Compound & Space group & System & measured & Functional & Remark & E$_{vac}$ − E$_F$ [eV] \\
\hline
CaGa$_4$Ir & #51 & (001) surface, t$_{film}$ = 20.7 Å & - & PBEsol & - & 3.38 \\
FeRu$_3$Sc$_4$ & #139 & (100) surface, t$_{film}$ = 11.2 Å & - & PBEsol & - & 4.06 \\
Ag6Cu & R-3 & (11-20) surface, 11.2 Å film & - & PBEsol & - & 4.33 \\
MnPt$_5$ & #65 & (100) surface, t$_{film}$ = 7.7 Å & - & MGGAC & - & 5.19 \\
F$_4$MgPd & #65 & (010) surface, t$_{film}$ = 10.0 Å & - & r2SCAN & - & 6.31 \\
Ag$_2$Mg$_6$Pt & #164 & (10-11) surface, t$_{film}$ = 11.0 Å & - & r2SCAN & - & 3.33 \\
CuMoTi$_6$ & #139 & (100) surface, t$_{film}$ = 6.4 Å & - & PBEsol & - & 4.18 \\
Mo & - & (001)-cut slab, thickness ~8 Å, Nb replacing the outermost Mo atoms & - & HSE06 & - & 3.83 \\
Al$_4$Cu & #166 & (11-20) surface, t$_{film}$ = 11.2 Å & - & r2SCAN & - & 4.25 \\
AuC$_2$SiV$_4$ & #187 & (11-20) surface, t$_{film}$ = 5.8 Å & - & rMS-RPBEl & - & 3.91 \\
SrCa2Al & P4/mmm & (110) surface, 5.3 Å film & - & vdW-DF3-opt2 & - & 2.98 \\
Mo5Ag & P2/m & (100) surface, 5.3 Å film & - & HISS & - & 4.17 \\
NSc$_2$Sn & #194 & (10-10) surface, t$_{film}$ = 14.1 Å & - & optB88-vdW & - & 3.42 \\
Ga$_2$Pd$_2$ScY & #164 & (11-20) surface, t$_{film}$ = 8.8 Å & - & MS1 & - & 4.06 \\
Al$_2$Ir$_3$Mo & #123 & (110) surface, t$_{film}$ = 10.2 Å & - & vdW-DF3-opt1 & - & 5.03 \\
CaFe$_2$Si$_2$ & #139 & (101) surface, t$_{film}$ = 3.6 Å & - & LDA & - & 4.71 \\
Au$_3$Mg$_2$Ti & #123 & (110) surface, t$_{film}$ = 8.9 Å & - & HSE06 & - & 4.02 \\
Al$_3$Ga$_2$ & #166 & (10-11) surface, t$_{film}$ = 10.0 Å & - & PBEsol+D3(BJ) & - & 4.25 \\
FeTaTe$_2$ & #156 & free-standing 2D crystal, layer count 1 & - & r2SCAN+rVV10 & - & 4.38 \\
SbSe$_4$Ti & - & neutral missing antimony atom in a sheet, supercell of 36 atoms & - & PBEsol & - & 5.61 \\
Fe$_4$P$_2$Sc & #136 & (001) surface, t$_{film}$ = 8.8 Å & - & HSE06 & doubtful & 4.09 \\
PdTi$_2$Zn & #139 & (100) surface, t$_{film}$ = 7.7 Å & - & mBEEF & - & 3.97 \\
CoFe$_6$ & #166 & (0001) surface, t$_{film}$ = 11.3 Å & - & PBEsol & - & 4.18 \\
Mn$_2$S$_4$Ti & #12 & (010) surface, t$_{film}$ = 8.2 Å & - & PBEsol & - & 5.01 \\
hcp Sn & #194 & (0001) surface, t$_{film}$ = 5.3 Å & Sn (β (white tin), I41/amd): work function = 4.3 eV (photoelectric) & r2SCAN & - & 4.22 \\
CHf$_2$N & #129 & (100) surface, t$_{film}$ = 4.8 Å & - & r2SCAN+SOC & - & 3.43 \\
CoFe$_2$Ni$_4$ & #160 & (11-20) surface, t$_{film}$ = 6.2 Å & - & r2SCAN & - & 4.19 \\
HfGeTe & P4/nmm & (100) surface, 9.6 Å film & - & r2SCAN & - & 4.46 \\
Ca3RhCu & Pmmn & (001) surface, 6.5 Å film & - & rVV10 & - & 3.58 \\
Au$_2$RhSc & #139 & (100) surface, t$_{film}$ = 3.9 Å & - & PBEsol & - & 4.32 \\
Al$_2$BaPt & #63 & (001) surface, t$_{film}$ = 11.0 Å & - & r2SCAN & - & 3.33 \\
Ag3Al & C2/m & (100) surface, 8.0 Å film & - & r2SCAN & - & 4.25 \\